- CaCl₄Zn (I4₁/a): SOGGA electron effective mass m* 0.40 m₀
- La₈SSe₁₁ (Pm): DFT (PBEsol) electron effective mass m* 0.42 m₀
- Li₄Rb₄Se₃Te (I4mm): mBEEF electron effective mass m* 0.32 m₀
- BrCl₅Rb₂Ti (I4mm): DFT (LDA) (remark: doubtful) electron effective mass m* 2.17 m₀